{"compound": "MgZn5S5Te", "space_group": "P3m1", "system": "neutral Zn interstitial, 48-atom cell", "method": "r²SCAN", "maximum displacement of a host atom from its unrelaxed position [Å]": 0.382}
{"compound": "Mo-Co-Ga compound MoCoGa", "space_group": "I4mm, No. 107", "system": "(1 0 0) surface, film thickness 11.0 Å", "method": "HSE", "remark": "doubtful: it includes the strain energy of another functional's geometry", "surface energy [J m⁻²]": 2.1}
{"compound": "Au-Cu compound Au3Cu", "space_group": "Pm-3m, No. 221", "system": "(3 1 1) surface, film thickness 4.8 Å", "method": "WC", "remark": "doubtful: it includes the strain energy of another functional's geometry", "surface energy [J m⁻²]": 1.6}
{"compound": "Nb-Ru-Pt compound NbRuPt2", "space_group": "P4/mmm, No. 123", "method": "HSE12", "average DOS within approximately ±0.4 eV of the Fermi level [states/eV per atom]": 0.425}
{"compound": "niobium vanadium carbide NbVC", "space_group": "C2/m, No. 12", "system": "(0 1 0) surface, film thickness 4.5 Å", "method": "r²SCAN", "WF [eV]": 3.5}
{"compound": "BaPtGaPbGe", "space_group": "Aem2, No. 39", "method": "optB88-vdW", "average DOS within approximately ±0.4 eV of the Fermi level [states/eV per atom]": 0.414}
{"compound": "Rh-Ni-Al compound RhNiAl2", "space_group": "P4/mmm, No. 123", "method": "r²SCAN", "unit cell dimension a [Å]": 4.024, "cell parameter along the c axis [Å]": 9.353}
{"compound": "tantalum vanadium rhenium silicide Ta2V3Re6Si", "space_group": "Amm2, No. 38", "method": "GGA-PBEsol", "enthalpy of formation [eV atom⁻¹]": -0.3}
{"compound": "Zr-Pt-Pd-Zn compound Zr3PtPd2Zn3", "space_group": "P31m, No. 157", "system": "In_Pd, 1 out of 6", "method": "r²SCAN", "average DOS within approximately ±0.4 eV of the Fermi level [states/eV per atom]": 0.621}
{"compound": "HfZr3Sb2P2", "space_group": "P3m1, No. 156", "system": "(11-20) surface, film thickness 7.6 Å", "method": "GGA-PBEsol", "surface energy [J m⁻²]": 1.7}
{"compound": "rhodium silicide Rh3Si", "space_group": "I4/mcm, No. 140", "system": "(1 0 1) surface, film thickness 8.6 Å", "method": "GGA-PBEsol", "surface energy [J m⁻²]": 2.3}
{"compound": "Ni-Au-Cu-Sn compound Ni2Au3CuSn6", "space_group": "P-31m, No. 162", "method": "HSE", "remark": "doubtful: it includes the strain energy of another functional's geometry", "enthalpy of formation [eV atom⁻¹]": -0.2}